Calculated properties

layered hexagonal (held flat) AlN with Zn on 8.33% of the cation sites and Hf on 8.33% of the cation sites, clamped to the wurtzite phase's (0001) plane at +2% biaxial strain, one quasi-random Al40Zn4Hf4N48 cell | LDA (remark: not checked against measurements) | energy difference from the wurtzite film, E − E_film(wurtzite) 198.8 meV per formula unit